Simulation summary

formula, space group, system, functional, remark, result
ScAl, Pm-3m, "Sc-site Ru (RuSc), rich limits from the elemental reference phases or the onset of spontaneous vacancy formation, neglecting secondary compound phases", RPBE on r2SCAN geometries, not checked against measurements; may not be converged with the cell's size, "defect formation energy of dissolved Ru, Sc-rich chemical potentials, bulk Ru reference 0.36 eV; defect formation energy of dissolved Ru, Al-rich chemical potentials, bulk Ru reference -0.50 eV"
cubic yttrium sesquioxide, -, "Si-vacancy pair (SiY–VO), charge -3, on the Y site with 6 O at 2.25 to 2.33 Å, atom: Si with 1 O at 1.77 Å and 4 Y at 2.82 to 2.99 Å, part of the defect", r2SCAN ΔSCF, such values missed their lab check; the frozen core may make Si's shifts 10 to 20% too large, "Si 2p XPS chemical shift vs. Si on the Y site (q = +1) -5.27 eV; initial-state component of the Si 2p XPS chemical shift, referenced to silicon substituting for yttrium in the +1 charge state -3.75 eV; final-state component of the Si 2p CLS (vs. Si_Y with q = +1) -1.52 eV"
metathesis reaction GeH3Cl + BH3 → GeH4 + BH2Cl in the gas phase, -, -, CCSD(T)//ωB97X-D3(BJ), not checked against measurements, 298 K reaction enthalpy -34.6 kJ/mol
CoAl, Pm-3m, "in shear on (001) along [100], other stresses relaxed", r2SCAN, "run without spin, though a magnetic state lies lower at the highest stress", minimum eigenvalue of the acoustic tensor at 24.5% shear strain 20.1 GPa
rearranged form of amorphous Si3N4 with F and NH, -, "one impact of a neutral 25 eV He atom, incident along the normal, on a line that passes 1.77 Å from H 0.7 Å above the top and 1.30 Å from N at the top, slab at 0 K, depths below the host's highest atom, negative above it", r2SCAN molecular dynamics, "one trajectory, not a mean; a learned potential made the glass", ΔE_pot(t = 11.9 fs) 13.86 eV; ΔE_pot(t = 13.1 fs) 11.89 eV; ΔE_pot(t = 27.5 fs) 12.80 eV; ΔE_pot(t = 42.1 fs) 6.61 eV; ΔE_pot(t = 55 fs) 5.79 eV; ΔE_pot(t = 70.4 fs) 5.93 eV
commensurately grown Si0.75Ge0.25 on the (001) surface of silicon, -, Si atom (bonded to 3 Si at 2.35 to 2.50 Å; 2.0 Å from the defect's centre; 7.6 Å into the Si0.75Ge0.25 from the other interface) at a Si vacancy (charge -1; spin moment 1 μB; 7.6 Å into the Si0.75Ge0.25 from the interface) in a stack, r2SCAN ΔSCF on HSE06 geometries, "atoms' shifts narrowly missed their lab check; one small model of the interface; the mean of any spin-split line; includes a move of the unpaired electrons, which photoemission may not show; the frozen core made Si's shifts 12% too large in test molecules", Si 2p core-level shift relative to the same atom in the defect-free structure -0.34 eV
reaction Al(EtCp)(CH3)* → Al(EtCp)* + CH3* on Al-terminated Ni2Al3(10-11), -, -, harmonic transition-state theory on optB88-vdW//rev-vdW-DF2, "the same calculation in rev-vdW-DF2 missed its lab check on barriers; an adsorbate's ring lies on the surface, and has nearly left its metal; the barrier may be too low, as DFT didn't follow the whole path", log10 of the forward rate constant in s⁻¹ at 200 °C 8.9; log10 of the forward rate constant in s⁻¹ at 300 °C 9.8; log10 of the forward rate constant in s⁻¹ at 400 °C 10.4
one bromine atom introduced into the amorphous Ta36Si14N50 structure, -, averaged over cells, r2SCAN on a learned potential's geometries, "a learned potential made the glass; too high, as those sites weren't relaxed in DFT", median relative energy of the remaining sites above the ground-state site 4.40 eV
zinc-blende GaAs, F-43m, "O on As's site, charge +1, C3v symmetry, atom: the defect's O, with 3 Ga as neighbours", r2SCAN, -, largest eigenvalue of the on-site force-constant matrix (all other atoms held fixed) 8.54 eV/Å²; intermediate principal value of the onsite force-constant tensor Φii (all other atoms clamped) 8.52 eV/Å²; minimum principal value of the onsite force-constant tensor Φii (all other atoms clamped) 3.71 eV/Å²
molybdenum mononitride, Pnma, "interstitial He (He_i), p(He) = 1 bar, compound formation neglected", r2SCAN+rVV10 on rescaled r2SCAN geometries, "not checked against measurements; the defect's cell may have distorted, which slightly raises its energy", base-10 logarithm of the solid solubility of helium at 100 °C in atoms per matrix atom -65.2; base-10 logarithm of the solid solubility of helium at 400 °C in atoms per matrix atom -39.3; base-10 logarithm of the solid solubility of helium at 800 °C in atoms per matrix atom -27.3
aluminium nitride, -, "B-Si pair (BAl–SiAl), charge 0, spin 1/2, about C1 symmetry, nucleus: Al with 4 N at 1.88 to 1.95 Å, 3.21 Å from the atom with the most spin", PBEsol on HSE06 geometries, the isotropic part lacks core polarization, isotropic ²⁷Al HFCC 102 MHz; axial part b of the aluminum-27 hyperfine interaction (A∥ = A_iso + 2b) 2.86 MHz
clean Cu(111), -, "N atom (in H3N2; bonded to 2 H and N, and to Cu of the surface) of the adsorbed product of the step N2H4 → NHNH2* + H* (N2H4 dissociates at a bond to H), adsorbed at an areal density of 1.14/nm²", r2SCAN on r2SCAN+rVV10 geometries, the product may have lower forms, "initial-state Bader charge of N (no core hole) -0.82 e; Bader atomic charge q(N) in the core-hole final state, hole charge counted -0.99 e; core-hole-induced increase in the adsorbate's Bader electron count (overestimates CT) 0.54"
gaseous MnH(CO)3, -, name: tricarbonylhydridomanganese, G0W0@ωB97X-D3(BJ)//ωB97X-D3(BJ), not checked against measurements; a ground state's spin is unsure, "BE of occupied level 13 (levels counted from the highest, degeneracies grouped) 18.9 eV; BE of occupied level 14 (levels counted from the highest, degeneracies grouped) 19.8 eV; BE of occupied level 15 (levels counted from the highest, degeneracies grouped) 34.7 eV; BE of occupied level 16 (levels counted from the highest, degeneracies grouped) 35.6 eV"
"Ti5Si3 thermal ALD with alternating TiF4 and Si2H6 pulses, TiF4 first, on Ti5Si3(0001) with mixed Si–Ti termination", -, "doses: 10 Pa for 2 s then 100 Pa for 10 s, with 5 s purges", a mean-field microkinetic model on r2SCAN+rVV10//rev-vdW-DF2 (worse than guessing on published processes), "this model missed its lab check; some by-products' volatility is assumed; self-limited growth, off the film's composition", net Si deposition per ALD cycle at 300 °C 7.8 atoms/nm²; net Ti deposition per ALD cycle at 300 °C 4.0 atoms/nm²
cobalt disilicide, Fm-3m, "freestanding 1.13-nm-thick (110)-oriented thin film, 6 atomic planes, ordered array of 5 N adatoms per nm² on the upper surface, at 300 K, current flow in the [1-10] direction", r2SCAN, not checked against measurements; the adsorbed layer is unstable against desorbing as molecules, ballistic electrical conductance per unit transverse length 6.96 G₀/nm; area-normalized ballistic conductance 0.478 ×10¹⁵ S/m²; ratio of ballistic conductance per cross-sectional area to that of the bulk 0.599; σ/σ_bulk in the constant relaxation time approximation with τ = τ_bulk 0.366; fraction of the adsorbate-free film's ballistic conductance along the same lattice direction 0.744
monoclinic ZrO2, P21/c, "N on O's site next to Si on Zr's site, charge +2, at a 3-fold site of O, C1 symmetry, atom: the defect's Si, with 4 O and 1 N as neighbours", r2SCAN, -, "ωE (stiffest axis, all other atoms clamped) 581 1/cm; middle principal Einstein frequency of the atom with the rest of the lattice held fixed 541 1/cm; ν̃_E (softest axis, all other atoms fixed) 536 1/cm"